Computed values

When Ta3Rh4In (Pmma) is calculated with DFT-r2SCAN, the Im ε_inter at ħω = 3 eV is 18 and the Im ε_inter at ħω = 5 eV is 13. We ran r²SCAN+rVV10 on Pd4InSb12 (Im-3) and found that its Im ε_inter at ħω = 3 eV is 20 and its Im ε_inter at ħω = 5 eV is 6.0. When Zr3Fe2Ir (P4/mmm) is calculated with DFT-r2SCAN, the Im ε_inter at ħω = 3 eV is 17 and the Im ε_inter at ħω = 5 eV is 14. When Ba3Al11 (Immm) is calculated with DFT-r2SCAN, the Im ε_inter at ħω = 0.5 eV is 81, the Im ε_inter at ħω = 0.75 eV is 51, the Im ε_inter at ħω = 1 eV is 35, the Im ε_inter at ħω = 1.25 eV is 34, the Im ε_inter at ħω = 1.5 eV is 29 and the Im ε_inter at ħω = 2 eV is 28. When La4SeBr5 (C2/m) is calculated with r²SCAN+rVV10, the Im ε_inter at ħω = 0.5 eV is 22, the Im ε_inter at ħω = 0.75 eV is 20, the Im ε_inter at ħω = 1 eV is 20, the Im ε_inter at ħω = 1.25 eV is 13, the Im ε_inter at ħω = 1.5 eV is 9.6 and the Im ε_inter at ħω = 2 eV is 4.7. We ran DFT-r2SCAN on Sc8Ti (I4/mmm) and found that its Im ε_inter at ħω = 0.5 eV is 67, its Im ε_inter at ħω = 0.75 eV is 43, its Im ε_inter at ħω = 1 eV is 29, its Im ε_inter at ħω = 1.25 eV is 24, its Im ε_inter at ħω = 1.5 eV is 19 and its Im ε_inter at ħω = 2 eV is 13. We ran DFT-r2SCAN on HfNbFe2 (P4/mmm) and found that its Im ε_inter at ħω = 0.5 eV is 69, its Im ε_inter at ħω = 0.75 eV is 42, its Im ε_inter at ħω = 1 eV is 32, its Im ε_inter at ħω = 1.25 eV is 29, its Im ε_inter at ħω = 1.5 eV is 28 and its Im ε_inter at ħω = 2 eV is 28. When RhBi2 (Pnnm) is calculated with r²SCAN+rVV10, the Im ε_inter at ħω = 0.5 eV is 32, the Im ε_inter at ħω = 0.75 eV is 30, the Im ε_inter at ħω = 1 eV is 24, the Im ε_inter at ħω = 1.25 eV is 23, the Im ε_inter at ħω = 1.5 eV is 21 and the Im ε_inter at ħω = 2 eV is 24. We ran r²SCAN+rVV10 on Ba3Cu2Sb4 (C2/m) and found that its Im ε_inter at ħω = 3 eV is 10 and its Im ε_inter at ħω = 5 eV is 7.0. When CaPtAs (I41md) is calculated with DFT-r2SCAN, the Im ε_inter at ħω = 3 eV is 7.9 and the Im ε_inter at ħω = 5 eV is 5.7. We ran DFT-r2SCAN on AgGa2Al5 (I4/mmm) and found that its Im ε_inter at ħω = 3 eV is 9.0 and its Im ε_inter at ħω = 5 eV is 1.8. When Ag2AuBi (P4/mmm) is calculated with DFT-r2SCAN, the Im ε_inter at ħω = 0.5 eV is 18, the Im ε_inter at ħω = 0.75 eV is 17, the Im ε_inter at ħω = 1 eV is 24, the Im ε_inter at ħω = 1.25 eV is 27, the Im ε_inter at ħω = 1.5 eV is 22 and the Im ε_inter at ħω = 2 eV is 14. When Pt2GeBi3 (Pm) is calculated with r²SCAN+rVV10, the Im ε_inter at ħω = 3 eV is 17 and the Im ε_inter at ħω = 5 eV is 7.2. We ran DFT-r2SCAN on Hf3CuAl3Si2 (P-62m) and found that its Im ε_inter at ħω = 0.5 eV is 70, its Im ε_inter at ħω = 0.75 eV is 63, its Im ε_inter at ħω = 1 eV is 42, its Im ε_inter at ħω = 1.25 eV is 31, its Im ε_inter at ħω = 1.5 eV is 27 and its Im ε_inter at ħω = 2 eV is 25. When Pt5Zn2Al (Pbam) is calculated with DFT-r2SCAN, the Im ε_inter at ħω = 3 eV is 11 and the Im ε_inter at ħω = 5 eV is 6.5. We ran DFT-r2SCAN on Sr2MgPt2 (Immm) and found that its Im ε_inter at ħω = 0.5 eV is 16, its Im ε_inter at ħω = 0.75 eV is 33, its Im ε_inter at ħω = 1 eV is 24, its Im ε_inter at ħω = 1.25 eV is 15, its Im ε_inter at ħω = 1.5 eV is 14 and its Im ε_inter at ħω = 2 eV is 9.4. We ran DFT-r2SCAN on V2Co9Zn (P4/mmm) and found that its Im ε_inter at ħω = 0.5 eV is 68, its Im ε_inter at ħω = 0.75 eV is 55, its Im ε_inter at ħω = 1 eV is 54, its Im ε_inter at ħω = 1.25 eV is 53, its Im ε_inter at ħω = 1.5 eV is 48 and its Im ε_inter at ħω = 2 eV is 39. We ran DFT-r2SCAN on VW3Cr4 (P4/mmm) and found that its Im ε_inter at ħω = 3 eV is 26 and its Im ε_inter at ħω = 5 eV is 19. When Ca2NiZn (Amm2) is calculated with DFT-r2SCAN, the Im ε_inter at ħω = 3 eV is 7.9 and the Im ε_inter at ħω = 5 eV is 2.7. When BaTi2Nb2O6 (P4/mmm) is calculated with r²SCAN+U, the Im ε_inter at ħω = 3 eV is 6.1 and the Im ε_inter at ħω = 5 eV is 5.7. We ran DFT-r2SCAN on Sr3Ni2Sn3 (C2/m) and found that its Im ε_inter at ħω = 3 eV is 7.3 and its Im ε_inter at ħω = 5 eV is 5.5. When InIr4Te8 (F-43m) is calculated with r²SCAN+rVV10, the Im ε_inter at ħω = 0.5 eV is 6.6, the Im ε_inter at ħω = 0.75 eV is 13, the Im ε_inter at ħω = 1 eV is 9.8, the Im ε_inter at ħω = 1.25 eV is 15, the Im ε_inter at ħω = 1.5 eV is 15 and the Im ε_inter at ħω = 2 eV is 12. We ran DFT-r2SCAN on Cu3V4S8 (Cm) and found that its Im ε_inter at ħω = 3 eV is 7.2 and its Im ε_inter at ħω = 5 eV is 6.4. When Ba2Ag3In (Cm) is calculated with DFT-r2SCAN, the Im ε_inter at ħω = 0.5 eV is 64, the Im ε_inter at ħω = 0.75 eV is 52, the Im ε_inter at ħω = 1 eV is 38, the Im ε_inter at ħω = 1.25 eV is 27, the Im ε_inter at ħω = 1.5 eV is 20 and the Im ε_inter at ħω = 2 eV is 14.